Computed values

SiO2 (amorphous, ordinary density, from bond switching), one CH4 molecule, bottleneck geometry for a single cell: centre to nearest atom of the empty glass 2.54 Å, ring composition 10 Si and 10 O, shortest guest–glass separation H···O 2.16 Å by r2SCAN+rVV10 (remark: not checked against measurements; the glass is a bond-switching model) => permeation barrier (highest point on the lowest-barrier path through the glass, relative to the free gas) 0.50 eV, diffusion barrier (highest point on the lowest-barrier path through the glass, relative to the lowest-energy site) 0.81 eV, zero-point vibrational energy correction to the permeation barrier height 0.11 eV
organosilicate glass (SiCOH) with two methyl groups to three Si (modelled as Si27C18O45H54), one N2 molecule, at one cell's bottleneck, centred 2 Å from the nearest atom of the undisturbed glass, closest contact N to H 2.61 Å by PBE0-D3(BJ) on r2SCAN+rVV10 geometries (remark: not checked against measurements; the glass is a bond-switching model; the top is approximate, as no saddle converged) => permeation barrier (highest point on the lowest-barrier path through the glass, relative to the free gas) 0.05 eV, diffusion barrier (highest point on the lowest-barrier path through the glass, relative to the lowest-energy site) 0.32 eV